Computed values

Task: estimate the DFT-PBEsol result for triclinic Ba4Sr4Ca5 (P-1, No. 2).
Answer: DOS near E_F (about ±0.4 eV) 1.584 states/eV per atom